First-principles data

surface-hydroxylated (0001) α-Al2O3 (areal density of bridging OH = 15.3 nm⁻²), C atom (in C2H5Ga; bonded to 2 H, C and Ga) of the adsorbed product of the step O-H* + O-GaEt2* → (O)2GaEt* + C2H6 (earlier: GaEt3 binds at O-H and loses Et as C2H6), 0.73 nm⁻² coverage by HSE06 ΔSCF on r2SCAN+rVV10 geometries (remark: not checked against measurements; the product may have lower forms) → carbon 1s core-level binding energy shift relative to C with 2 H, C and Ga neighbours in gaseous triethylgallium -1.11 eV
amorphous SiO2 with 4.1 F per nm², etch step (*O)2SiF2 + CF3(g) → (*O)SiF2• + *OCF3 (CF3• breaking the Si-O back bond, from the O side; once the site has reacted with 1 HF), at a site where one Si atom starts bonded to F at 1.56, F at 1.57, O at 1.60, O at 1.60 Å, 1.45 nm² cell by HSE06-D3(BJ)//r2SCAN+rVV10 (remark: not checked against measurements; a structure isn't fully relaxed; one patch of a glass that a learned potential made; one site of one small amorphous model; the surface is metastable, as it has a lower form) → pre-reaction adsorption energy, negative for a bound state -0.22 eV, reaction energy with the separated reactants as the zero of energy 1.13 eV
HfCp(NMe2)3 adsorbed on hydroxylated bixbyite In2O3(111), with 3.4 bridging OH per nm², molecular adsorption, coverage 0.56 nm⁻² by r2SCAN+rVV10 (remark: a bond of the surface opens) → largest Δr(C–N) upon adsorption 0.028 Å
HfZrO4 [Pc], La on Zr's site next to interstitial H, polar orthorhombic phase, Hf and Zr in alternate (001) planes, charge 0, C1 symmetry, local vibrational mode: the 2nd highest of 2, a bend or wag of H across its bond to O by DFT (r2SCAN) → harmonic vibrational frequency 939 cm-1, harmonic wavenumber after ¹⁶O → ¹⁸O isotopic substitution of one oxygen atom 0.97 Å from the defect's hydrogen 937 cm-1
amorphous InGaZnO_x (In/Ga/Zn molar ratio 2/1/3), Zn atom (bonded to 4 O at 1.88 to 2.11 Å), quenched structure 4, no defects by HSE06 on r2SCAN geometries (remark: such values missed their lab check; a learned potential made the glass) → C_Q(⁶⁷Zn) -29.3 MHz
zinc blende InP, nearest-neighbor v_In–P_In pair, charge 0, spin 1/2, about Cs symmetry, nucleus: P with 4 In at 2.56 to 2.58 Å, 4.07 Å from the atom with the most spin, mean of 2 alike by hybrid DFT (HSE06) (remark: a lower, rearranged state exists; the isotropic part lacks core polarization) → isotropic ³¹P hyperfine coupling constant 34.1 MHz, b(³¹P) (A∥ = a + 2b) 14.9 MHz
monoclinic ZrO2, nearest-neighbor F_i–Ge_Zr pair, charge 0, spin 1/2, about C1 symmetry, nucleus: O with 1 O at 2.07 Å and 3 Zr at 2.10 to 2.16 Å, 2.07 Å from the atom with the most spin by r2SCAN on HSE06 geometries (remark: a lower, rearranged state exists) → ¹⁷O NQCC -4.02 MHz, atomic spin population (Voronoi partitioning) 0.361 electrons
polar orthorhombic (Pca21) HfO2 with Sc on 6.25% of the cation sites and H on 3.12% of the anion sites, stress-free, Hf30Sc2O62H2 SQS supercell, one configuration by hybrid DFT (HSE06) → orientationally averaged static dielectric constant, clamped cell 20.4, clamped static relative permittivity along a (long axis) 18.1, ε22^S (static) 21.6, κ along the polar axis c (static, fixed strain) 21.6